DFT results

Sc2YGaN4 (space group Pmmm)
functional: DFT (PBEsol)
direction-averaged hole mass mh (harmonic mean): 0.347 m₀
G_Hill: 115.8 GPa
polycrystalline Young's modulus (Hill): 290.8 GPa
Poisson's ratio (Voigt–Reuss–Hill average): 0.255
longitudinal wave speed cL in a polycrystal: 8.041 km/s

AlTaO4 (space group Pbcn), (100) in-plane biaxial strain of -2%
functional: DFT (PBE)
remark: doubtful: the k-points may have missed a band edge, or a crossing of bands
direction-averaged hole mass mh (harmonic mean): 1.488 m₀

WMoS2Te2 (space group Cm), (100) biaxial strain, ε∥ = +1.5%, ε⊥ = 0
functional: rev-vdW-DF2
direction-averaged hole mass mh (harmonic mean): 1.251 m₀
E(ε) − E(0): 5.242 meV/atom
average of the two in-plane principal stresses (tension taken as positive): 2.674 GPa

MgZn3O4 (space group Cm), (001) biaxial strain, ε∥ = +4.5%, ε⊥ = 0
functional: PW91
direction-averaged hole mass mh (harmonic mean): 0.572 m₀
E(ε) − E(0): 40.30 meV/atom
average of the two in-plane principal stresses (tension taken as positive): 10.75 GPa

Pb3Ti2SnO9 (space group Pm)
functional: DFT (PBEsol)
remark: doubtful
direction-averaged hole mass mh (harmonic mean): 0.569 m₀

cubic perovskite RbZnF3, (110) in-plane biaxial strain of +2%
functional: DFT (PBE)
remark: doubtful
direction-averaged hole mass mh (harmonic mean): 1.317 m₀

TaSbO5 (space group Cmmm)
functional: mBJ
direction-averaged hole mass mh (harmonic mean): 2.801 m₀

Sn5MgO6 (space group Pm)
functional: rSCAN
direction-averaged hole mass mh (harmonic mean): 0.860 m₀

In2SeS (space group P-6m2)
functional: PBE+D3(BJ)
direction-averaged hole mass mh (harmonic mean): 0.155 m₀
G_Hill: 15.59 GPa
polycrystalline Young's modulus (Hill): 39.62 GPa
elastic tensor component C11: 68.48 GPa
elastic tensor component C12: 23.80 GPa

SnGeSi2O8 (space group Pm)
functional: r2SCAN meta-GGA
direction-averaged hole mass mh (harmonic mean): 1.384 m₀

BaCaZr2O6 (space group I-42m)
functional: r2SCAN meta-GGA
remark: doubtful
direction-averaged hole mass mh (harmonic mean): 1.375 m₀

CdZn3O4 (space group Amm2), in the unit cell of MgZn3O4
functional: r2SCAN meta-GGA
direction-averaged hole mass mh (harmonic mean): 0.437 m₀

4H-SiC (space group P63mc)
functional: DFT (PBEsol)
direction-averaged hole mass mh (harmonic mean): 0.620 m₀
experiment: hole mass 1 m_e (4H, 300 K)

rocksalt MgO, (001) in-plane biaxial strain of -0.8%
functional: r2SCAN meta-GGA
direction-averaged hole mass mh (harmonic mean): 0.882 m₀

GaAl3O6 (space group Cm)
functional: PW91
direction-averaged hole mass mh (harmonic mean): 3.506 m₀

Pb2SnTiO6 (space group Pmm2), (001) in-plane biaxial strain of -0.8%
functional: DFT (PBE)
remark: doubtful
direction-averaged hole mass mh (harmonic mean): 0.697 m₀

BaAl2HfO6 (space group P4/mmm), P = 2.5 GPa
functional: r2SCAN meta-GGA
remark: doubtful
direction-averaged hole mass mh (harmonic mean): 2.158 m₀

ilmenite NiTiO3 (space group R-3)
functional: DFT (PBE)
remark: doubtful
direction-averaged hole mass mh (harmonic mean): 1.748 m₀

CsAgF2 (space group P4/mmm)
functional: DFT (PBEsol)
remark: doubtful
direction-averaged hole mass mh (harmonic mean): 1.745 m₀

ZrGeO4 (space group P-4m2)
functional: r2SCAN meta-GGA
remark: doubtful
direction-averaged hole mass mh (harmonic mean): 1.576 m₀

Al4PAs3 (space group Cm), (001) in-plane biaxial strain of -2.25%
functional: GLLB-SC
direction-averaged hole mass mh (harmonic mean): 0.417 m₀

GeSi3O8 (space group C2)
functional: r2SCAN meta-GGA
direction-averaged hole mass mh (harmonic mean): 2.417 m₀

ZnGaAlO4 (space group Imma), (001) in-plane biaxial strain of -2.4%
functional: PBE+D3(BJ)
direction-averaged hole mass mh (harmonic mean): 1.625 m₀

HgCl (space group I4/mmm), (100) in-plane biaxial strain of +1%
functional: rev-vdW-DF2
remark: doubtful
direction-averaged hole mass mh (harmonic mean): 1.057 m₀